TiWS2Te2 (P-6m2, #187), neutral titanium on the tellurium site, 24 atoms/cell by vdW-DF2 (remark: doubtful) → net spin moment of the cell 0.304 μB
H4NF (P6_3mc, #186), neutral hydrogen vacancy (site 1 of 2), 36 atoms/cell by PBE+D3(BJ) → net spin moment of the cell 1 μB, largest spin moment on one atom 0.913 μB
Zr2TiHfO8 (I-42m, #121), neutral zirconium vacancy, 24 atoms/cell by mBJ → net spin moment of the cell 4 μB, largest spin moment on one atom 0.756 μB
alpha-Ge3N4, neutral nitrogen vacancy (site 4 of 4), 28 atoms/cell by r2SCAN meta-GGA → net spin moment of the cell 1 μB, largest spin moment on one atom 0.129 μB
ZnHgMg2O4 (Amm2, #38), neutral zinc vacancy, 32 atoms/cell by r2SCAN+rVV10 → net spin moment of the cell 2 μB, largest spin moment on one atom 0.336 μB
Bi2O2Se (I4/mmm, #139), substitutional arsenic on the selenium site, 1 of 5 replaced by DFT (PBE) (remark: doubtful) → net spin moment of the cell 1 μB, largest spin moment on one atom 0.230 μB
Bi2ScLiO7 (C2, #5), substitutional nitrogen on the oxygen site (site 3 of 4), 4.76% N doping by DFT (PBEsol) → net spin moment of the cell 1 μB, largest spin moment on one atom 1.072 μB
Zn3InAlO6 (R3m), Tl substituting for Zn (site 1 of 3), 1 in 12 by DFT (PBEsol) (remark: doubtful) → net spin moment of the cell 0.123 μB, largest spin moment on one atom 0.017 μB
SnGe7Si4 (P3m1), neutral Ge vacancy (site 2 of 7), 36-atom cell by r2SCAN meta-GGA (remark: doubtful) → net spin moment of the cell 0.183 μB, largest spin moment on one atom 0.027 μB
AlBP2 (P-4m2, #115), substitutional silicon on the phosphorus site, 1 of 16 replaced by DFT (PBE) (remark: doubtful) → net spin moment of the cell 0.328 μB, largest spin moment on one atom 0.034 μB
SnGeSi8 (R3m, #160), substitutional gallium on the tin site, 1 of 4 replaced by DFT (PBEsol) (remark: doubtful: the moment doesn't fit the electron count, so bands are partly filled on this k-mesh) → net spin moment of the cell 0.555 μB, largest spin moment on one atom 0.035 μB
InGaN2 (P3m1), neutral In vacancy, under -1% of biaxial strain in the (0001) plane (on the ordered crystal's own axes), 36-atom cell by DFT (PBE) → net spin moment of the cell 3.001 μB, largest spin moment on one atom 0.491 μB
Cd4Zn2S3Se3 (P3m1), Br substituting for S (next to 1 Cd and 3 Zn), 1 in 9 by DFT (PBEsol) (remark: doubtful: the moment doesn't fit the electron count, so bands are partly filled on this k-mesh) → net spin moment of the cell 0.533 μB, largest spin moment on one atom 0.026 μB
Zn3HgSe2Te2 (Pmm2, #25), neutral zinc vacancy (site 3 of 3), 32 atoms/cell by SCAN (remark: doubtful) → net spin moment of the cell 0.300 μB, largest spin moment on one atom 0.155 μB
Ga2InN3 (P3m1, #156), substitutional lead on the indium site (site 2 of 2), 1 of 6 replaced by DFT-LDA (remark: doubtful) → net spin moment of the cell 0.122 μB, largest spin moment on one atom 0.042 μB
GaIn5As5Sb (P3m1, #156), neutral gallium vacancy, 48 atoms/cell by PBE+D3(BJ) (remark: doubtful) → net spin moment of the cell 0.961 μB